First-principles data

r²SCAN+rVV10 gives the HfN/o-Hf0.5Zr0.5O2/HfN stack in short circuit ((001)-oriented Pca2_1 film, Hf-terminated (111) electrodes) (8 cation planes thick, ordered alloy, rock-salt HfN strained to fit the film, abrupt single-domain model, polarization counted from cubic fluorite) (remark: not checked against measurements; the film became distorted at an interface) a bulk value of the average out-of-plane cation–anion polar shift of 0.29 Å.

r²SCAN+rVV10 predicts that a short-circuited TiN(111)/AlN(0001)/TiN(111) capacitor with a wurtzite film and Ti-terminated electrodes (6 cation planes thick, rock-salt TiN strained to fit the film, abrupt single-domain model) (remark: not checked against measurements) has a bulk value of the average out-of-plane cation–anion polar shift of 0.59 Å.